Within PBEsol on HSE06 geometries, Fe on Ga's site next to P on N's site in wurtzite GaN in P63mc (charge -1, spin 2, about Cs symmetry, nucleus: N with 4 Ga at 1.95 to 1.98 Å, 2.79 Å from the atom with the most spin) is found to have a ¹⁴N Fermi contact hyperfine constant of 4.99 MHz, an axial part b of the ¹⁴N hyperfine interaction (A∥ = a_iso + 2b) of 0.39 MHz, a CQ(¹⁴N) of 0.10 MHz and an integrated spin magnetization in the atom's Voronoi volume of 0.032 electrons.

Ca on Al's site next to a vacancy of N in wurtzite AlN in P63mc (charge -1, spin 1/2, about C1 symmetry, nucleus: N with 4 Al at 1.86 to 1.91 Å, 4.91 Å from the atom with the most spin) was studied in PBEsol on HSE06 geometries, where its ¹⁴N Fermi contact hyperfine constant equals 19.7 MHz, its axial part b of the ¹⁴N hyperfine interaction (A∥ = a_iso + 2b) equals 2.15 MHz, its CQ(¹⁴N) equals 0.14 MHz and its integrated spin magnetization in the atom's Voronoi volume equals 0.051 electrons.

The (C_{N} + C_{N}) complex in c-boron nitride (charge +1, spin 1/2, about C2v symmetry, nucleus: N with 4 B at 1.51 to 1.59 Å, 2.74 Å from the atom with the most spin, mean of 4 alike) was studied in PBEsol on HSE06 geometries, where its ¹⁴N Fermi contact hyperfine constant equals 0.53 MHz, its axial part b of the ¹⁴N hyperfine interaction (A∥ = a_iso + 2b) equals 1.00 MHz, its CQ(¹⁴N) equals 0.38 MHz and its integrated spin magnetization in the atom's Voronoi volume equals 0.015 electrons.